Task: estimate the HSE06 hybrid DFT result for the point defect Pt_Zn⁰ (next to 8 La) in monoclinic Zn5PtLa6 [#12] (36-atom cell).
Answer: electronic DOS in a window of about ±0.4 eV centered on the Fermi energy 0.625 states/eV per atom

Q: What does AM05 give for the point defect Y_Sr (site 1 of 2) in rhombohedral Sr3SbO6 [#148] (1 in 12)?
A: The electronic DOS in a window of about ±0.4 eV centered on the Fermi energy is 0.722 states/eV per atom.

Q: What does HSE06 hybrid DFT give for the point defect Va_C⁰ in orthorhombic NbTi3C2N2 [#65] (32-atom cell)?
A: The electronic DOS in a window of about ±0.4 eV centered on the Fermi energy is 0.304 states/eV per atom.

Q: What does DFT-LDA give for cubic GaZnIr2 [#225] (remark: doubtful)?
A: The electronic DOS in a window of about ±0.4 eV centered on the Fermi energy is 0.321 states/eV per atom.